Simulation summary

[RPBE//rev-vdW-DF2] reaction Ru(cymene)(tmm)* → Ru(CH2C(CH)CH2)(cymene)* + H* on Ru(0001) precovered with 7.5 O per nm², 1.59 nm² cell, cymene: p-cymene, tmm: trimethylenemethane (remark: any barrier to entering the layer is left out): transition-state energy referenced to the vapor-phase reactant = 1.17 eV
[optB88-vdW//rev-vdW-DF2] the reaction CO* → C* + O* on Mo(110) precovered with 8.9 Cl per nm², 1.12 nm² cell (remark: the same calculation in rev-vdW-DF2 missed its lab check on clean surfaces' barriers; the barrier may be too high, as the path starts above the reactants' lowest state; any barrier to entering the layer is left out): transition-state energy referenced to the vapor-phase reactant = 0.46 eV